| formula | case | theory | Ga-As distance (bond to the leaving group) [Å] | Ga-Br distance (new bond) [Å] | angle between the new bond and the bond to the leaving group [degrees] |
|---|---|---|---|---|---|
| first intermediate of Ga–As bond scission in GaCl$_2$(H$_2$O)-AsH$_2$ (GaAs cluster model) by HBr in water | 3 further explicit waters, etchant at 1 mol/L, its parts already together, a path on which the metal first binds the new group; at this point: with the bond whole and a new group other than water on the metal | B3LYP-D4/C-PCM | 2.438 | 2.412 | 118 |